At the r²SCAN level, a (101̄0)-oriented Ti₆MnP₂ surface (P6̄2m, No. 189) (thickness t = 17.6 Å) (remark: doubtful) shows a mean density of states in a window of roughly ±0.2 eV centred on E_F of 0.731 states/eV per atom, a spin polarisation of the electronic states near the Fermi level of 5.49 % and a highest spin moment of any atom of 1.696 Bohr magnetons.

At the r²SCAN level, hafnium-site zirconium (ZrHf) in HfNb₂C₂ (C2/m, No. 12) (1 out of 7) shows a unit-cell edge length a of 5.432 Å, a unit cell dimension b of 9.875 Å, a unit-cell parameter c of 3.231 Å, an average nearest-neighbor distance at the 4-coordinate dopant site of 2.318 Å and a change in average atomic volume of 0.272 %.